Simulation summary

crystal	symmetry	case	method	remark	defect density required to reduce the lattice thermal conductivity by 10% at 300 K [cm⁻³]
IGZO	R3m	Sr atom occupying an In lattice site, modeled as ordered, net charge -1 per defect, ignoring phonon scattering by free carriers, mean over all directions	PBEsol (partly with r2SCAN force constants) + T-matrix and Boltzmann transport	the same calculation in r2SCAN missed its lab check on dopants that give free carriers; the defect's scattering is probably a little low; the real, disordered material conducts heat much less well	1.8e+20